Computed values

Crystal  Space group  Method  Remark  Energy of formation [eV per atom]
BaPbF4  P4/mmm  DFT (LDA)  doubtful: it includes the strain energy of another functional's geometry  -3.33
NaLiZnGeSe4  Pc  vdW-DF3-opt2  -  -0.71
monoclinic InAl4P5  Cm  MS-B86bl  -  -0.59
trigonal SrMg5P4  P-3m1  DFT-HSE06  -  -0.90